With PW91, we obtain for PtCo (Pm-3m, cubic) a density of states within about 0.2 eV of the Fermi level of 1.670 states/eV per atom, a mean Fermi velocity of 2.454 10⁵ m/s, a spin polarisation near the Fermi level of -87.53 % and a largest spin moment on one atom of 1.983 μB. Experiment gives PtCo (CuAuI type, P4/mmm) an ordered moment of 1.6 μB (for Co, atomically ordered).

With GGA-PBEsol, we obtain for ZrTiN₂ (P4/mmm, tetragonal) (external pressure of 8 GPa) a density of states within about 0.2 eV of the Fermi level of 0.386 states/eV per atom and a mean Fermi velocity of 7.789 10⁵ m/s.

With TPSS, we obtain for CuSbS2 (R3m) a density of states within about 0.2 eV of the Fermi level of 0.559 states/eV per atom and a mean Fermi velocity of 4.596 10⁵ m/s.

With r²SCAN, we obtain for NiPtFe₂ (I4/mmm, tetragonal) a density of states within about 0.2 eV of the Fermi level of 0.564 states/eV per atom, a mean Fermi velocity of 5.201 10⁵ m/s, a spin polarisation near the Fermi level of -54.93 % and a largest spin moment on one atom of 3.196 μB.

With GGA-PBEsol, we obtain for CuMgPCl (Pmm2, orthorhombic) a density of states within about 0.2 eV of the Fermi level of 0.240 states/eV per atom and a mean Fermi velocity of 4.704 10⁵ m/s.

With LDA, we obtain for Sn₂GeSi (R3m, rhombohedral) a density of states within about 0.2 eV of the Fermi level of 0.190 states/eV per atom and a mean Fermi velocity of 4.749 10⁵ m/s.

With LDA, we obtain for Cu₂PN₂Br (P-6m2, hexagonal) a density of states within about 0.2 eV of the Fermi level of 0.261 states/eV per atom.

Calculations on Pd₄GeSi₃ (Pm, monoclinic) (in the Ni₄GeSi₃ lattice) with LDA yield a density of states within about 0.2 eV of the Fermi level of 0.204 states/eV per atom.